Cs2 O2 Zn1 (space group No. 72) by DFT-PBEsol (remark: without LO-TO splitting) => highest Γ-point phonon frequency 457 cm⁻¹
I2 K1 (space group No. 166) by DFT-PBEsol (remark: without LO-TO splitting) => highest Γ-point phonon frequency 161 cm⁻¹
Cu2 La1 Lu1 O2 Te2 (space group No. 99), lattice parameters set to LaLuCu2O2Se2 values by DFT-PBEsol (remark: without LO-TO splitting) => highest Γ-point phonon frequency 498 cm⁻¹
Ca4 Ni1 (space group No. 221) by DFT-PBEsol (remark: without LO-TO splitting) => highest Γ-point phonon frequency 208 cm⁻¹